DFT results

| crystal | system | method | remark | segregation energy from the 6th to the 2nd atomic layer, negative if favorable [eV] | energy change on moving the atom from the sixth to the fourth layer [eV] |
|---|---|---|---|---|---|
| H-covered (0001) surface of 4H-SiC | neutral B atom on C's site, surface cell area 0.98 nm² | HSE06-D3(BJ)//r2SCAN+rVV10 | r2SCAN+rVV10 missed its lab check | -0.07 | 0.02 |